interstitial H in the subsurface of Si-terminated TaSi<sub>2</sub>(10-12), H coverage 9.8 atoms/nm² (10 per cell), most weakly bound atom at its most stable subsurface site within 2.15 Å of the surface, the rest staying adsorbed by r2SCAN+rVV10 on rescaled rev-vdW-DF2 geometries (remark: the same calculation in rev-vdW-DF2 missed its lab check on pure metals; metastable, as a structure with another adatom moved lies lower; reference state: metastable, as a structure with another adatom moved lies lower) → energy with respect to surface-adsorbed H 1.04 eV
interstitial H in the subsurface of Sc-terminated ScSi(010), axes c < a < b, the most weakly bound atom of an adsorbed layer of 10.3 H atoms/nm² (6 per cell), with the others left on the surface, most stable site 2.15 to 4.3 Å deep by r2SCAN+rVV10 on rescaled rev-vdW-DF2 geometries (remark: the same calculation in rev-vdW-DF2 missed its lab check on pure metals) → energy with respect to surface-adsorbed H -0.10 eV
interstitial H in the subsurface of Al-terminated NiAl(100), 7 H* per cell, areal density 10.6 nm⁻², weakest-binding one moved to its minimum-energy site 2.15–4.3 Å under the surface, other H* staying adsorbed by RPBE on rescaled rev-vdW-DF2 geometries (remark: the same calculation in rev-vdW-DF2 missed its lab check on pure metals) → energy with respect to surface-adsorbed H 0.87 eV
hydrogen interstitial in the subsurface region of Mo(111), 1.9 H atoms/nm², lowest-energy site 2.15–4.3 Å below the surface by BEEF-vdW on rescaled rev-vdW-DF2 geometries (remark: the same calculation in rev-vdW-DF2 missed its lab check on pure metals) → energy with respect to surface-adsorbed H 1.11 eV
hydrogen interstitial in the subsurface region of Cu(100), 6 H* per cell, areal density 10.2 nm⁻², weakest-binding one moved to its minimum-energy site 2.15–4.3 Å under the surface, other H* staying adsorbed by BEEF-vdW on rescaled rev-vdW-DF2 geometries (remark: the same calculation in rev-vdW-DF2 missed its lab check on pure metals; metastable, as a structure with another adatom moved lies lower; reference state: metastable, as a structure with another adatom moved lies lower) → energy with respect to surface-adsorbed H 0.48 eV
hydrogen interstitial in the subsurface region of Pd(111), 6 H* per cell, areal density 10.1 nm⁻², weakest-binding one moved to its minimum-energy site 2.15–4.3 Å under the surface, other H* staying adsorbed by RPBE on rescaled rev-vdW-DF2 geometries (remark: the same calculation in rev-vdW-DF2 missed its lab check on pure metals) → energy with respect to surface-adsorbed H 0.40 eV